First-principles data

aqueous Al(OH)$_{2}$(H$_{2}$O)-NH$_{2}$ + HCl reaction (Al–N cleavage, AlN cluster model), route starting with metal binding of the new group, in 1 M pre-associated etchant with 3 extra explicit solvent waters
functional: B3LYP-D4/C-PCM
remark: this method missed its lab check; the metal has fewer neighbors than in many solids, so may react far more easily than its film; the metal may hold too few waters; ωB97M-V's barriers on metals are below measured ones
Gibbs free energy rise ΔG (25 °C, between the two barrier-defining points of ωB97M-V): 42.2 kJ/mol

Nb–O bond scission in NbO(OH)₂-ONbO(OH)₂, a molecular model of Nb₂O₅, via acidic hydrolysis with H₃O⁺ in water, 3 further explicit waters, etchant at 1 mol/L, hydrolysis
functional: B3LYP-D4/C-PCM
remark: this method missed its lab check; the metal has fewer neighbors than in many solids, so may react far more easily than its film; the metal may hold too few waters; ωB97M-V's barriers on metals are below measured ones; forms with a further bridge, which can be much lower, were left out
Gibbs free energy rise ΔG (25 °C, between the two barrier-defining points of ωB97M-V): 26.7 kJ/mol

the aqueous oxidation of the Si-Sb bond of SiH2(OH)-SbH2 (a cluster model of antimony-doped silicon) by H2O2 with HCl, 3 further explicit waters, etchant at 1 mol/L, its parts already together, multistep oxidation
functional: B3LYP-D4/C-PCM
remark: this method missed its lab check
Gibbs free energy rise ΔG (25 °C, between the two barrier-defining points of ωB97M-V): 70.8 kJ/mol

the aqueous cleavage of the Si-O bond of Si(CH3)2(OH)-OSiH3 (a cluster model of a low-k organosilicate) by H2PO4⁻, 3 further explicit waters, etchant at 1 mol/L, associative path
functional: B3LYP-D4/C-PCM
remark: this method missed its lab check
Gibbs free energy rise ΔG (25 °C, between the two barrier-defining points of ωB97M-V): 101.4 kJ/mol